DFT results

crystal & symmetry & case & theory & remark & surface energy [J/m²] \\
\hline
CaGeLi$_2$O$_4$ & I$\bar{4}$2m, No. 121 & (100) facet, 12.8 Å thick film & PBEsol & - & 1.0 \\
Cu$_5$Ni & C2/m, No. 12 & (010) facet, 7.5 Å thick film & EAM (force field) & - & 2.3 \\
L12 MnPt$_3$ & Pm$\bar{3}$m, No. 221 & (111) facet, 15.6 Å thick film & MACE-MPA-0 (machine-learned potential) & - & 1.7 \\
NbW & Cmmm, No. 65 & (010) facet, 11.3 Å thick film & PBE & doubtful: it includes the strain energy of another functional's geometry & 2.6 \\
MoW & Cmmm, No. 65 & (010) facet, 9.0 Å thick film & optB88-vdW & doubtful: it includes the strain energy of another functional's geometry & 3.2 \\
ReSTe & F$\bar{4}$3m, No. 216 & (001) facet, 15.2 Å thick film & PET-MAD-S 1.6 (machine-learned potential) & - & 0.6 \\
CuO & P4$_2$/mmc, No. 131 & (101) facet, 5.1 Å thick film & PET-OMAD-S (machine-learned potential) & - & 0.6 \\
NaCl-type SbSn & - & (001) facet, 12.4 Å thick film & PET-OMat-S (machine-learned potential) & - & 0.2 \\
NiRuTa$_4$ & I422, No. 97 & (100) facet, 12.5 Å thick film & PBE & - & 2.7 \\
CoFe$_2$Ni & P4/mmm, No. 123 & (110) facet, 8.1 Å thick film & LDA & - & 2.4 \\
As$_2$CsZr$_2$ & I4/mmm, No. 139 & (100) facet, 4.5 Å thick film & PBE & doubtful: it includes the strain energy of another functional's geometry & 1.0 \\
NaCl-type SeSn & - & (110) facet, 18.9 Å thick film & PBEsol & - & 0.4 \\